Computed values

crystal; method; remark; result
P-3c1 Mg4Ta2O9(0001) on F-43m ZnTe(111)B; r2SCAN+rVV10; -; "separation work 1.24 J/m^2; closest atomic contact across the interface 1.97 Å; interface dipole Δ -2.50 eV"
P63/mmc Ru(0001) on P42/nmc ZrO2(101); r2SCAN+rVV10; this method failed a lab check: work of separation; separation work 1.65 J/m^2